Computed values

HSE06 gives a silicon vacancy in Ca4MgSi2N6 (Fddd) a transition level above valence band (-1/-2) of 2.13 eV, a transition level below conduction band (-1/-2) of 1.52 eV, a transition level above valence band (-2/-4) of 2.36 eV and a transition level below conduction band (-2/-4) of 1.28 eV. DD-RSH-CAM predicts that interstitial indium in zincblende InSb (F-43m) has a transition level above valence band (+1/0) of 0.40 eV and a transition level below conduction band (+1/0) of 0.00 eV. r2SCAN with HSE06 band edges predicts that a silicon vacancy in SrSnSi3O9 (P-6c2) has a transition level above valence band (+2/+1) of 1.27 eV, a transition level below conduction band (+2/+1) of 4.46 eV, a transition level above valence band (+1/0) of 1.62 eV, a transition level below conduction band (+1/0) of 4.11 eV, a transition level above valence band (0/-1) of 2.67 eV and a transition level below conduction band (0/-1) of 3.06 eV. HSE06 predicts that hydrogen in an interstitial position in La2O2Te (I4/mmm) has a transition level above valence band (+1/-1) of 1.09 eV and a transition level below conduction band (+1/-1) of 1.69 eV. DD-RSH-CAM predicts that an oxygen vacancy in M-LiTa3O8 (site 8f at 0.15 0.05 0.06) (remark: further charges may be stable) has a transition level above valence band (+2/+1) of 4.72 eV, a transition level below conduction band (+2/+1) of 1.36 eV, a transition level above valence band (+1/0) of 4.78 eV and a transition level below conduction band (+1/0) of 1.30 eV. HSE06 predicts that bromine incorporated on the sulfur sublattice in Nb2S9 (P-1) (site 2i at 0.4 0.09 0.21) has a transition level above valence band (0/-1) of 0.63 eV and a transition level below conduction band (0/-1) of 1.41 eV. r2SCAN with HSE06 band edges predicts that Be on B's site in Mg3BN3 (P4/mmm) has a transition level above valence band (0/-1) of 0.06 eV and a transition level below conduction band (0/-1) of 1.20 eV. r2SCAN gives Ge on Zr's site next to interstitial O in monoclinic ZrO2 (P21/c) a transition level above valence band (+2/+1) of 0.11 eV, a transition level above valence band (+1/0) of 0.50 eV, a transition level above valence band (0/-2) of 1.68 eV and a transition level above valence band (-2/-4) of 3.30 eV. HSE06 predicts that N on Se's site in Cu2HfTe2Se (C2/m) has a transition level above valence band (0/-1) of 0.02 eV and a transition level below conduction band (0/-1) of 0.86 eV. r2SCAN with HSE06 band edges gives manganese incorporated on the zinc sublattice in gahnite (ZnAl2O4) (remark: Its formation energy is below zero at every Fermi level, so either the crystal takes up this defect in bulk, or a competing phase that would limit it isn't listed) a transition level above valence band (+3/+2) of 0.50 eV, a transition level below conduction band (+3/+2) of 5.48 eV, a transition level above valence band (+2/+1) of 0.98 eV, a transition level below conduction band (+2/+1) of 5.00 eV, a transition level above valence band (+1/0) of 1.98 eV and a transition level below conduction band (+1/0) of 4.01 eV. HSE06 gives a molybdenum vacancy in In6MoO12 (R-3) a transition level above valence band (+4/+3) of 1.11 eV, a transition level below conduction band (+4/+3) of 2.56 eV, a transition level above valence band (-1/-2) of 2.08 eV, a transition level below conduction band (-1/-2) of 1.59 eV, a transition level above valence band (-2/-6) of 2.32 eV and a transition level below conduction band (-2/-6) of 1.35 eV. r2SCAN+rVV10 with HSE06 band edges gives fluorine incorporated on the selenium sublattice in ordered Mg0.2Cd0.8Se (I-4) (site 8g at 0.1 0.8 0.76) a transition level above valence band (+1/-1) of 1.74 eV and a transition level below conduction band (+1/-1) of 0.20 eV.